First-principles data

B1WC gives the mercury magnesium telluride Hg2MgTe3 (space group Imm2) a calculated smallest direct gap of 0.912 eV.